formula; symmetry; system; theory; Eg used (HSE06+SOC) [eV]
Ga4CaO7; C2/c; -; r²SCAN's bands fitted to HSE06's (with spin-orbit coupling); 4.48
GaZnLuO4; R3m; -; r²SCAN's bands fitted to HSE06's (with spin-orbit coupling); 4.04
zinc-blende BePo; F-43m; -; r²SCAN's bands fitted to HSE06's (with spin-orbit coupling); 1.40
CdBeSi2As4; I-4; -; r²SCAN's bands fitted to HSE06's (with spin-orbit coupling); 1.70
HgZn4Se5; R3m; -; r²SCAN's bands fitted to HSE06's (with spin-orbit coupling); 1.14
corundum-type In2S3; -; -; r²SCAN's bands fitted to HSE06's (with spin-orbit coupling); 1.49
Al2SbP; I-42d; -; r²SCAN's bands fitted to HSE06's (with spin-orbit coupling); 1.70
Ga2Ag2Se3S; C2; -; r²SCAN's bands fitted to HSE06's (with spin-orbit coupling); 1.56
Ga4GeSb2Se; I-42m; -; r²SCAN's bands fitted to HSE06's (with spin-orbit coupling); 0.52
stannite CdCu2SiTe4; -; -; r²SCAN's bands fitted to HSE06's (with spin-orbit coupling); 1.10
As2TeSe2; C2/m; -; r²SCAN's bands fitted to HSE06's (with spin-orbit coupling); 0.92
InCdPS; R3m; -; r²SCAN's bands fitted to HSE06's (with spin-orbit coupling); 1.64
IrTe6I3; R-3c; -; r²SCAN's bands fitted to HSE06's (with spin-orbit coupling); 1.16
SnPbS2; P2_1/m; temperature: 600, bands: hse06, carriers: holes, doping: 19; r²SCAN's bands fitted to HSE06's (with spin-orbit coupling); 1.08
AlCdAgTe3; Cm; -; r²SCAN's bands fitted to HSE06's (with spin-orbit coupling); 1.22
HgAg2SiSe4; I-42m; -; r²SCAN's bands fitted to HSE06's (with spin-orbit coupling); 0.90
SnBe2GeSb4; I-4; -; r²SCAN's bands fitted to HSE06's (with spin-orbit coupling); 0.37
Cd2SeS; I-42d; temperature: 300, bands: hse06, carriers: electrons, doping: 19; r²SCAN's bands fitted to HSE06's (with spin-orbit coupling); 1.73
Ag3VO4; C2/c; -; r²SCAN's bands fitted to HSE06's (with spin-orbit coupling); 2.03
GaMg2AgS4; Pmn2_1; temperature: 600, bands: hse06, carriers: holes, doping: 19; r²SCAN's bands fitted to HSE06's (with spin-orbit coupling); 3.42
rock salt RbBr; -; -; r²SCAN's bands fitted to HSE06's (with spin-orbit coupling); 5.27
AgHgTeCl; Pbam; -; r²SCAN's bands fitted to HSE06's (with spin-orbit coupling); 1.66
BeGeP2; I-42d; -; r²SCAN's bands fitted to HSE06's (with spin-orbit coupling); 1.48
CdCuAgSiTe4; I-4; -; r²SCAN's bands fitted to HSE06's (with spin-orbit coupling); 1.25
alpha-KNO3; Pnma; temperature: 300, bands: hse06, carriers: holes, doping: 19; r²SCAN's bands fitted to HSE06's (with spin-orbit coupling); 4.96
ZnInGaO4; R3m; -; r²SCAN's bands fitted to HSE06's (with spin-orbit coupling); 3.00
ScAgSe2; P-3m1; -; r²SCAN's bands fitted to HSE06's (with spin-orbit coupling); 1.38
cubic antiperovskite Mg3AsN; -; -; r²SCAN's bands fitted to HSE06's (with spin-orbit coupling); 2.24
Ag2Ga2Te3S; C2; -; r²SCAN's bands fitted to HSE06's (with spin-orbit coupling); 1.32
Cd2Si2AsP3; C2; -; r²SCAN's bands fitted to HSE06's (with spin-orbit coupling); 1.90
ZnYCsTe3; Cmcm; -; r²SCAN's bands fitted to HSE06's (with spin-orbit coupling); 1.87
Ga4GeSb2S; I-42m; -; r²SCAN's bands fitted to HSE06's (with spin-orbit coupling); 0.64